DFT results

Q: What does RPBE + transition-state theory with a kT/h prefactor give for a vacant O site near the boundary between HfO2/SiO2 and a Si0.75Ge0.25(001) layer constrained to the in-plane Si lattice constant (0.7 Å into the amorphous SiO2 from interface 1, the upper (001) face of Si0.75Ge0.25 against SiO2, total charge 0, reaction: Si-Si + HF → Si-F + H-Si) (remark: one path at one site in one model; not checked against measurements)?
A: The common logarithm of the forward rate coefficient in s⁻¹, with zero-point correction, at 125 °C is 0.6 and the common logarithm of the forward rate coefficient in s⁻¹, with zero-point correction, at 400 °C is 5.8.

Q: What does harmonic transition-state theory on optB88-vdW//rev-vdW-DF2 give for the reaction Ni(dmap)2* → Ni(CH3N(CH3)CHCH(CH3)O)(dmap)* + H* on Ni/Si-terminated NiSi(111) precovered with 1.3 dmap per nm² (1.54 nm² cell, dmap: 1-dimethylamino-2-propoxide) (remark: the same calculation in rev-vdW-DF2 missed its lab check on clean surfaces' barriers; may be too fast, as any rise to the separated fragments isn't counted; further bonds break past the saddle)?
A: The log10 k_fwd (s⁻¹) at 200 °C is -3.4, the log10 k_fwd (s⁻¹) at 300 °C is -0.4, the log10 k_fwd (s⁻¹) at 400 °C is 1.7 and the log10 of the reactive uptake coefficient at 300 °C, excluding site blocking by the layer is 0.0.

Task: estimate the HSE result for Re on Hf's site in monoclinic HfO2 (space group P21/c).
Answer: nearest-neighbour Re–O distance, charge state -4 2.02 Å and displacement of Re from the lattice site in charge state -4 0.55 Å

Q: What does r²SCAN give for an O atom (bonded to 1 In, 2 Ga and 1 Zn; 2.51 Å from the defect) at interstitial H (charge +1; as a hydroxyl; nearest metals Ga at 2.4 Å, Ga at 2.5 Å, Zn at 2.9 Å, In at 3.1 Å and Ga at 3.2 Å) in amorphous In-Ga-Zn oxide (In:Ga:Zn = 1:2:1) (remark: such values missed their lab check; a learned potential made the glass)?
A: The nuclear quadrupole coupling constant C_Q of ¹⁷O is -2.21 MHz and the quadrupole asymmetry parameter η is 0.70.

Task: estimate the HSE result for Zn on Al's site next to a vacancy of N in wurtzite AlN (space group P63mc) (net spin 0 μB at charge 0 and 1 μB at charge -1) (remark: such values missed their lab check).
Answer: Franck–Condon shift dFC in charge state 0, from the geometry of charge state -1 0.88 eV, S (q = 0, from the q = -1 geometry) 19, accepting-mode phonon energy ħΩ for charge state 0, along the 0/-1 configuration coordinate 40 meV, Franck–Condon shift dFC in charge state -1, from the geometry of charge state 0 0.82 eV, S (q = -1, from the q = 0 geometry) 17 and accepting-mode phonon energy ħΩ for charge state -1, along the 0/-1 configuration coordinate 41 meV

Q: What does r²SCAN give for a pair made of substitutional C and substitutional P in Ge (at the measured lattice, charge -1, C3v symmetry, local vibrational mode: the 2nd highest of 2, 2-fold degenerate)?
A: The fraction of the mode's kinetic energy localized on the defect's P atom is 0.73, the fraction of the mode's kinetic energy on a Ge atom 2.37 Å from the defect's P atom (largest fraction among 3 such atoms) is 0.08, the 2nd largest fractional contribution to the mode kinetic energy among the 3 Ge neighbours 2.37 Å away from the P of the defect is 0.08 and the fraction of the mode's kinetic energy on a Ge atom 2.37 Å from the defect's P atom (3rd largest fraction among 3 such atoms) is 0.08.

Task: estimate the r2SCAN+rVV10 result for one N2 molecule in amorphous As2Se3 (at one cell's bottleneck, centred 2.19 Å from the nearest atom of the undisturbed glass, closest contact N to As 2.99 Å) (remark: not checked against measurements; a learned potential made the glass; what the saddle joins is unconfirmed; the barrier is only a lower bound for its path).
Answer: activation energy for permeation, from the gas phase to the top of the easiest path through the glass 0.96 eV, diffusion barrier (highest point on the lowest-barrier path through the glass, relative to the lowest-energy site) 0.93 eV and zero-point vibrational energy correction to the permeation barrier height 0.03 eV

Task: estimate the HSE result for the oxygen interstitial (O_i) in the vicinity of the Si(001)–SiO2 interface (structural model 2) (0.1 Å into the Si from interface 1, bonded to 2 Si at charge 0) (remark: one site in one model; shallow levels aren't counted).
Answer: charge state stable for all Fermi levels in the Si band gap 0.00 e